DFT results

Li3FeN2 in Ibam was studied in PBE, where its maximum local magnetic moment equals 2.33 Bohr magnetons, its net magnetization equals 0.00 T and its energy of the lowest non-ferromagnetic order relative to the ferromagnetic state equals -299 meV per magnetic atom. Within r²SCAN+U, La2CrO2I4 in No. 12 (remark: the magnetic order is undecided) is found to have a maximum local magnetic moment of 3.78 Bohr magnetons, a net magnetization of 0.17 T and an energy of the lowest non-ferromagnetic order relative to the ferromagnetic state of 0.0 meV per magnetic atom. Within r²SCAN+rVV10, K2CrCl4 (potassium tetrachlorochromate(II)) in No. 123 is found to have a maximum local magnetic moment of 3.31 Bohr magnetons, a net magnetization of 0.00 T and an energy of the lowest non-ferromagnetic order relative to the ferromagnetic state of -38 meV per magnetic atom. Within r²SCAN, MgCoNi5Ge in No. 71 is found to have a maximum local magnetic moment of 1.73 Bohr magnetons, a net magnetization of 0.38 T, an absolute spin polarisation at the Fermi level of 65 % and an energy of the lowest non-ferromagnetic order relative to the ferromagnetic state of 102.1 meV per magnetic atom.